{"compound": "Pd2AgTe", "space_group": "#225", "method": "DFT-r2SCAN", "volume [Å³/atom]": 17.6}
{"compound": "Ti6RhIr", "space_group": "#65", "method": "DFT-r2SCAN", "bulk modulus [GPa]": 158}
{"compound": "Na2CrSnBr6", "space_group": "#1", "method": "r²SCAN+U+rVV10 shifted to the HSE06 gap", "refractive index at 589 nm (at 57° from c)": 2.06, "refractive index at 589 nm (at 27° from a)": 2.08, "refractive index at 589 nm (at 35° from c)": 2.08}
{"compound": "BaCa2Ag2In2", "space_group": "#166", "method": "DFT-r2SCAN", "energy of formation [eV/atom]": -0.38}
{"compound": "Li2Sc2NpS6", "space_group": "#12", "method": "DFT-r2SCAN", "electrons per atom (filled shells, Sc 3d)": 1.6, "electrons per atom (filled shells, Np 6d)": 2.4, "electrons per atom (filled shells, Np 5f)": 3.9, "band centre from the valence band top (filled shells, Np 5f) [eV]": -0.53, "electrons per atom (filled shells, S 3p)": 4.8, "band centre from the valence band top (filled shells, S 3p) [eV]": -2.12}
{"compound": "UCoGa", "space_group": "#189", "method": "DFT-r2SCAN", "interband ε2 (3 eV)": 18, "interband ε2 (5 eV)": 10}
{"compound": "SrPuBr4", "space_group": "R-3m", "method": "r²SCAN+rVV10", "magnetisation [T]": 0.36}
{"compound": "La6P2TeS3", "space_group": "#12", "method": "r²SCAN+rVV10", "bulk modulus [GPa]": 78}